a-SiO2 surface at a coverage of 4.1 OH/nm², band of the Si-O stretch of OH bonded to Si (the lower in wavenumber of 2 such; one mode per cell) at the reacting site after the step O-H* + O-Hf(OH)3* → (O)2Hf(OH)2* + H2O (earlier: HfCl4 binds at O-H and loses Cl as HCl, then H2O replaces the grafted group's Cl with OH, releasing HCl (three times)), cell area 1.5 nm²; PBEsol (remark: not checked against measurements; one small patch, and a learned potential made the glass; the product may have lower forms); infrared intensity (per cell, field normal to the surface) 22 km/mol
Si(001)-(2×1) surface terminated with hydrogen except at the reaction site, band of the scissor of BH2 bonded to two Si (one mode per cell) at the reacting site after the step BH3(g) → BH2* + H* (at neighbouring atoms of two dimers in one row (bare Si and bare Si)), cell area 2.4 nm²; PBEsol (remark: not checked against measurements; the product may have lower forms); infrared intensity (per cell, field normal to the surface) 4.5 km/mol